Computed values

formula & space group & case & theory & remark & substitution energy [eV] \\
\hline
Heusler Co$_2$MnGe & - & yttrium-on-manganese substitution, 1 out of 8 & PET-OMat-S (machine-learned potential) & - & 0.80 \\
CuSr & P6$_3$/mmc & Pt$_{Cu}$ center (site 2 of 2), site fraction 1/16 & DFT-PBEsol & doubtful & -1.49 \\
M'-YTaO4 & P2/c & Ca substituting for Y, 1 in 4 & DFT-r2SCAN & - & 4.54 \\
α-FeSi$_2$ & - & Al$_{Si}$ center, site fraction 1/36 & optB88-vdW & doubtful: it includes the strain energy of another functional's geometry & -0.57 \\
Pd$_2$Si & P31m & Li$_{Pd}$ center (4-fold site), site fraction 1/18 & DFT-r2SCAN & - & 0.45 \\
PtNbSi & Pnma & Ta$_{Nb}$ center, site fraction 1/8 & WC & doubtful: it includes the strain energy of another functional's geometry & 0.26 \\
PtV$_3$Hf$_2$ & R$\bar{3}$m & Zn$_{Pt}$ center, site fraction 1/4 & DFT-r2SCAN & - & 2.52 \\
MgTe & R-3m & Bi substituting for Te, 1 in 14 & SevenNet-l3i5+D3(BJ) (machine-learned potential) & - & 1.77 \\
ZnCaBaSb$_2$ & Cmc2$_1$ & Ge$_{Sb}$ center (8-fold site), site fraction 1/12 & DFT-r2SCAN & doubtful & 1.44 \\
TaNb$_2$VC$_4$ & P4/mmm & Hf$_{Nb}$ center, site fraction 1/8 & DFT-PBEsol & doubtful & -0.67 \\
ordered Hf$_{0.5}$Zr$_{1.5}$S$_3$ & C2/m & Se$_{S}$ center (site 2 of 2), site fraction 1/18 & DFT-r2SCAN & doubtful: the cells may differ in a second way, such as a distortion that only some of them made, so their differences needn't come from the stated change & 0.44 \\
AlZr$_6$Te$_2$ & P31m & P$_{Te}$ center, site fraction 1/6 & r2SCAN-L & doubtful: it includes the strain energy of another functional's geometry & -1.08 \\
Al$_5$Co$_2$ & P6$_3$/mmc & vanadium on the Al site (next to 6 Al and 6 Co), site fraction 1/20 & DFT-PBEsol & - & 0.64 \\
MoW$_2$Te$_6$ & P$\bar{6}$m2 & Cr$_{Mo}$ center, site fraction 1/4 & vdW-DF-cx & doubtful: it includes the strain energy of another functional's geometry & 0.76 \\
C15 Co$_2$Ta & - & Pt$_{Ta}$ center, site fraction 1/8 & DFT-r2SCAN & - & -1.13 \\
wurtz-stannite CdAg$_2$SiS$_4$ & - & Nb$_{Cd}$ center, site fraction 1/4 & DFT-PBEsol & - & 1.83 \\
Al$_2$Mg$_6$Sr & P4/mmm & Ca$_{Sr}$ center, site fraction 1/4 & rev-vdW-DF2 & doubtful: it includes the strain energy of another functional's geometry & 0.25 \\
CoLa$_2$MgC & P4/mmm & Fe$_{Co}$ center, site fraction 1/6 & DFT-HSE06 & - & 0.81 \\
CuHg2GaTe4 & I-42m & Ni substituting for Cu, 1 in 4 & WC & - & 0.63 \\
Pt$_4$SrGe$_{12}$ & Im$\bar{3}$ & Si$_{Ge}$ center, site fraction 1/24 & N12 & doubtful: it includes the strain energy of another functional's geometry & -0.05 \\
Cd$_2$GeAs$_4$ & Pnma & Cu$_{Ge}$ center, site fraction 1/4 & optB88-vdW & doubtful: it includes the strain energy of another functional's geometry & 1.63 \\
WTa$_2$Se$_4$Te$_2$ & P3m1 & As$_{Se}$ center (site 2 of 4), site fraction 1/16 & rVV10 & - & 1.54 \\
Sn$_4$Pb$_4$Se$_3$Te$_5$ & Cm & Bi$_{Pb}$ center (site 1 of 3), site fraction 1/8 & DFT-PBEsol & - & 0.83 \\
VMo$_3$Te$_8$ & P$\bar{6}$m2 & Se$_{Te}$ center (site 3 of 4), site fraction 1/24 & optPBE-vdW & - & -0.53 \\
hexagonal-diamond Ge & P6$_3$/mmc & Cl$_{Ge}$ center, site fraction 1/36 & DFT-r2SCAN & - & 1.80 \\
W2SeTe3 & P-3m1 & As substituting for Se, 1 in 8 & SOGGA & doubtful: it includes the strain energy of another functional's geometry & 1.44 \\
Ta3Mo5 & P4/mmm & V substituting for Mo (next to 2 Mo and 6 Ta), 1 in 20 & BEEF-vdW & doubtful: it includes the strain energy of another functional's geometry & 0.22 \\
BiAs2S4 & P1 & Te substituting for Bi (site 1 of 2), 1 in 4 & PBEsol+D3(BJ) & doubtful: it includes the strain energy of another functional's geometry & 2.04 \\
CdBeSe$_2$ & Pmc2$_1$ & Br$_{Se}$ center (site 1 of 2), site fraction 1/16 & DFT-PBEsol & - & 1.51 \\
AlCoTi & P6$_3$/mmc & Ga$_{Al}$ center (site 1 of 2), site fraction 1/12 & DFT-r2SCAN & - & 0.13 \\
CaRuCoSi2 & I-4m2 & Ni substituting for Co, 1 in 5 & SevenNet-0 (machine-learned potential) & - & -0.26 \\
ilmenite-type ZnSiO$_3$ & R$\bar{3}$ & Rh$_{Si}$ center, site fraction 1/8 & DFT-HSE06 & doubtful: it includes the strain energy of another functional's geometry & 6.72 \\